DFT results

* Fe₂RuNi₂Cu in C2, monoclinic: PET-OMat-S (machine-learned potential) volume 11.7 Å³ per atom
* MgSc₂Sn₂ in P4/mbm, tetragonal: PET-MAD-S 1.6 (machine-learned potential) volume 23.4 Å³ per atom
* Ta₂W₂S₇Se in Cm, monoclinic: r2SCAN+D3(BJ) volume 19.0 Å³ per atom
* HfZrAu2 in P4mm: HSE06 volume 19.6 Å³ per atom
* InCuHfSe₃ in P2₁/m, monoclinic: r2SCAN volume 24.3 Å³ per atom
* Cd₃ZnSTe₃ in R3m, rhombohedral: MACE-MPA-0 (machine-learned potential) volume 32.3 Å³ per atom
* KTlO2 in R-3m: r2SCAN volume 15.7 Å³ per atom
* TaNbSe₈ in P422, tetragonal: r2SCAN volume 22.9 Å³ per atom
* MnV₂B₄ in Imm2, orthorhombic: SevenNet-0 (machine-learned potential) volume 8.3 Å³ per atom
* MgCd₂Sc₆In₃ in C2/m, monoclinic: r2SCAN volume 22.2 Å³ per atom
* NiCu₂Ru₆ in Immm, orthorhombic: r2SCAN volume 12.9 Å³ per atom
* LaAuN in P4/nmm, tetragonal: r2SCAN volume 18.3 Å³ per atom
* BaHfAu₂Ga₂ in P6̄m2, hexagonal: PET-OMAD-S (machine-learned potential) volume 22.3 Å³ per atom
* Al₂InGa₃PAs₅ in R3, rhombohedral: PBEsol volume 23.1 Å³ per atom
* UIr2Ge2 in P4/nmm: PBEsol (remark: not the ground state) volume 17.3 Å³ per atom
* AgCu₂Zn₃ in P4/mmm, tetragonal: SevenNet-l3i5 (machine-learned potential) (remark: doubtful: it relaxed to a cell whose proportions differ from the given one's by over 8%) volume 14.1 Å³ per atom